First-principles data

With r2SCAN+U, we obtain for O7P2V [C2/c] (remark: the magnetic order is undecided) a net moment of 0.00 μB per atom.
Calculations on double perovskite BiLaO6Sr2 with r2SCAN yield a net moment of 0.00 μB per atom.